Computed values

Zr3BiTe (P21/m) was studied in r2SCAN+rVV10, with independent particles, where its imaginary part of the film's refractive index at 193 nm equals 2.27 and its refractive index n of the film at 193 nm equals 1.70.

Within r2SCAN, with independent particles, Ni2Pd3 (C2/c) is found to have an imaginary part of the film's refractive index at 193 nm of 1.61 and a refractive index n of the film at 193 nm of 0.96.

Within r2SCAN+rVV10 with the gap of HSE06, with independent particles, spinel Sn3N4 is found to have an imaginary part of the film's refractive index at 193 nm of 0.97 and a refractive index n of the film at 193 nm of 2.87.

Within r2SCAN+rVV10 with the gap of HSE06, with independent particles, Ag2AsSe3 (P21/c) is found to have an imaginary part of the film's refractive index at 193 nm of 1.97, a refractive index n of the film at 193 nm of 1.76 and a thickness for OD 3 at 193 nm of 54 nm.

AlV3O9 (C2/c) was studied in r2SCAN+rVV10 with the gap of HSE06, with independent particles, where its imaginary part of the film's refractive index at 193 nm equals 1.16 and its refractive index n of the film at 193 nm equals 1.81.

FeVO4·H2O (P-1) was studied in r2SCAN+U with the gap of HSE06, with independent particles, where its imaginary part of the film's refractive index at 193 nm equals 0.96 and its refractive index n of the film at 193 nm equals 2.04.

Ru3ZnSi2 (P4/mmm) was studied in r2SCAN, with independent particles, where its imaginary part of the film's refractive index at 193 nm equals 1.35, its refractive index n of the film at 193 nm equals 2.37 and its thickness for OD 3 at 193 nm equals 77 nm.

Ba3RhO5 (Immm) was studied in r2SCAN, with independent particles, where its imaginary part of the film's refractive index at 193 nm equals 0.76 and its refractive index n of the film at 193 nm equals 1.81.

CoBe2 (Fd-3m) was studied in r2SCAN, with independent particles, where its imaginary part of the film's refractive index at 193 nm equals 1.64, its refractive index n of the film at 193 nm equals 1.53 and its thickness for OD 3 at 193 nm equals 66 nm.

Within r2SCAN, with independent particles, MoFe2B4 (Immm) is found to have an imaginary part of the film's refractive index at 193 nm of 2.18, a refractive index n of the film at 193 nm of 2.35 and a thickness for OD 3 at 193 nm of 47 nm.

K2Mn3(HPO3)4 (R-3m) was studied in r2SCAN+U with the gap of HSE06, with independent particles, where its imaginary part of the film's refractive index at 193 nm equals 0.02 and its refractive index n of the film at 193 nm equals 1.92.

Within r2SCAN, with independent particles, MgAg3Sn (Cmcm) is found to have an imaginary part of the film's refractive index at 193 nm of 1.43, a refractive index n of the film at 193 nm of 0.88 and a thickness for OD 3 at 193 nm of 80 nm.

Within r2SCAN+rVV10, with independent particles, La5Te7 (C2/m) is found to have an imaginary part of the film's refractive index at 193 nm of 2.00, a refractive index n of the film at 193 nm of 1.52 and a thickness for OD 3 at 193 nm of 54 nm.

A15 V3Pt was studied in r2SCAN, with independent particles, where its imaginary part of the film's refractive index at 193 nm equals 2.36, its refractive index n of the film at 193 nm equals 1.40 and its thickness for OD 3 at 193 nm equals 46 nm.

Within r2SCAN, with independent particles, Hf2RuAl3 (P63/mmc) is found to have an imaginary part of the film's refractive index at 193 nm of 2.17, a refractive index n of the film at 193 nm of 2.20 and a thickness for OD 3 at 193 nm of 48 nm.

Sc4Cu3Zn (P4/mmm) was studied in r2SCAN, with independent particles, where its imaginary part of the film's refractive index at 193 nm equals 2.25 and its refractive index n of the film at 193 nm equals 1.61.

Within r2SCAN, with independent particles, Zr4C3O (Cmmm) is found to have an imaginary part of the film's refractive index at 193 nm of 1.81, a refractive index n of the film at 193 nm of 2.25 and a thickness for OD 3 at 193 nm of 58 nm.

Mn3Fe5 (Cmmm) was studied in r2SCAN, with independent particles, where its imaginary part of the film's refractive index at 193 nm equals 1.68 and its refractive index n of the film at 193 nm equals 1.13.

LiIn3Sb2Te2 (P-4m2) was studied in r2SCAN+rVV10 with the gap of HSE06, with independent particles, where its imaginary part of the film's refractive index at 193 nm equals 2.09 and its refractive index n of the film at 193 nm equals 1.31.

Within r2SCAN, with independent particles, Na3Mn4Te6 (C2/m) is found to have an imaginary part of the film's refractive index at 193 nm of 1.79, a refractive index n of the film at 193 nm of 1.98 and a thickness for OD 3 at 193 nm of 59 nm.

Within r2SCAN+rVV10, with independent particles, SbTeS3 (P21/m) is found to have an imaginary part of the film's refractive index at 193 nm of 1.72 and a refractive index n of the film at 193 nm of 1.31.

Ti5Al2C2N (R-3m) was studied in r2SCAN, with independent particles, where its imaginary part of the film's refractive index at 193 nm equals 2.45, its refractive index n of the film at 193 nm equals 1.73 and its thickness for OD 3 at 193 nm equals 44 nm.

BiMgO3 (P21/c) was studied in r2SCAN with the gap of HSE06, with independent particles, where its imaginary part of the film's refractive index at 193 nm equals 1.07 and its refractive index n of the film at 193 nm equals 2.40.

Within r2SCAN, with independent particles, Ti4VN4 (I4/m) is found to have an imaginary part of the film's refractive index at 193 nm of 1.77, a refractive index n of the film at 193 nm of 2.09 and a thickness for OD 3 at 193 nm of 59 nm.

delafossite CuGaO2 was studied in r2SCAN+U with the gap of HSE06, with independent particles, where its imaginary part of the film's refractive index at 193 nm equals 1.60 and its refractive index n of the film at 193 nm equals 1.85.

Within r2SCAN with the gap of HSE06, with independent particles, orthorhombic TbMnO3 is found to have an imaginary part of the film's refractive index at 193 nm of 0.72 and a refractive index n of the film at 193 nm of 2.36.

SrNi2As2 (I4/mmm) was studied in r2SCAN, with independent particles, where its imaginary part of the film's refractive index at 193 nm equals 1.27 and its refractive index n of the film at 193 nm equals 1.80.

Sc3ZrO (P4/mmm) was studied in r2SCAN, with independent particles, where its imaginary part of the film's refractive index at 193 nm equals 1.53 and its refractive index n of the film at 193 nm equals 1.13.

V6O11 (P-1) was studied in r2SCAN+rVV10, with independent particles, where its imaginary part of the film's refractive index at 193 nm equals 1.22 and its refractive index n of the film at 193 nm equals 2.15.

Within r2SCAN+rVV10, with independent particles, Sc5Se8 (C2/m) is found to have an imaginary part of the film's refractive index at 193 nm of 1.61 and a refractive index n of the film at 193 nm of 1.47.

Sr3MoN4 (C2/c) was studied in r2SCAN with the gap of HSE06, with independent particles, where its imaginary part of the film's refractive index at 193 nm equals 1.26 and its refractive index n of the film at 193 nm equals 2.25.

Cr2Ta2O11 (R-3m) was studied in r2SCAN+U with the gap of HSE06, with independent particles, where its imaginary part of the film's refractive index at 193 nm equals 1.46 and its refractive index n of the film at 193 nm equals 1.87.